Computed values

compound; functional; remark; step-edge diffusion hop rate per path along the lower side of the step at 25 °C [s⁻¹]; step-edge diffusion hop rate per path along the lower side of the step at 100 °C [s⁻¹]; step-edge diffusion hop rate per path along the lower side of the step at 250 °C [s⁻¹]; step-edge diffusion hop rate per path along the lower side of the step at 400 °C [s⁻¹]
a single In adatom at a B step (with a triangular microfacet) of Ru(0001); transition-state theory on RPBE with PBEsol's prefactor; the same calculation in r2SCAN+rVV10 missed its lab check on barriers; 1.6e+08; 1e+09; 8.5e+09; 2.8e+10
individual In adatom at the Pd(111) B-step with triangular microfacets; transition-state theory on PBEsol; "the same calculation in r2SCAN+rVV10 missed its lab check on barriers; the program warned about an electronic state"; 1.1e+06; 2e+07; 5.2e+08; 3.2e+09
individual Sb adatom at the Pt(111) B-step with triangular microfacets; transition-state theory on PBEsol; the same calculation in r2SCAN+rVV10 missed its lab check on barriers; 110; 12000; 2.5e+06; 4.8e+07
single Co adatom at an A step (with a square microfacet) of Ag(111); transition-state theory on PBEsol with r2SCAN+rVV10's prefactor; the same calculation in r2SCAN+rVV10 missed its lab check on barriers; 41000; 1.6e+06; 1.1e+08; 1.1e+09
a single Fe adatom at an A step (with a square microfacet) of Au(111); transition-state theory on PBEsol with r2SCAN+rVV10's prefactor; "the same calculation in r2SCAN+rVV10 missed its lab check on barriers; the adatom is metastable, as it's lower once it enters or rearranges the surface"; 16; 3100; 1.3e+06; 3.5e+07
isolated Sb adatom at a close-packed step edge of V(110); transition-state theory on PBEsol; the same calculation in r2SCAN+rVV10 missed its lab check on barriers; 110000; 3.3e+06; 1.6e+08; 1.3e+09
isolated Fe adatom at a close-packed step edge of Ta(110); transition-state theory on RPBE with PBEsol's prefactor; the same calculation in r2SCAN+rVV10 missed its lab check on barriers; 91000; 2.8e+06; 1.4e+08; 1.2e+09
isolated Ni adatom at a close-packed step edge of Cu(100); transition-state theory on PBEsol with r2SCAN+rVV10's prefactor; the same calculation in r2SCAN+rVV10 missed its lab check on barriers; 28000; 1.3e+06; 1e+08; 1.1e+09
isolated Mg adatom at a close-packed step edge of Ir(100); transition-state theory on RPBE with r2SCAN+rVV10's prefactor; the same calculation in r2SCAN+rVV10 missed its lab check on barriers; 990000; 2.2e+07; 7.7e+08; 5.5e+09
single Nb adatom at an A step (with a square microfacet) of Ni(111); transition-state theory on r2SCAN+rVV10 with RPBE's prefactor; "this method missed its lab check on barriers; the adatom is metastable, as it's lower once it enters or rearranges the surface"; 1.2e+07; 1.4e+08; 2.5e+09; 1.2e+10